Within PET-OMAD-S+D3(BJ) (machine-learned potential), a nanosheet of Ga₂SeS (+1% biaxial strain in its plane) is found to have an energy difference ΔE with respect to the unstrained lattice of 1.753 meV atom⁻¹ and an avg. in-plane σ2D (tension > 0) of 0.953 N/m.
Within GFN1-xTB (tight binding), W4Se7Te in Pm (+0.8% biaxial strain in the (001) plane) is found to have an energy difference ΔE with respect to the unstrained lattice of 1.420 meV atom⁻¹ and a mean in-plane stress σ∥ (positive = tensile) of 1.480 GPa.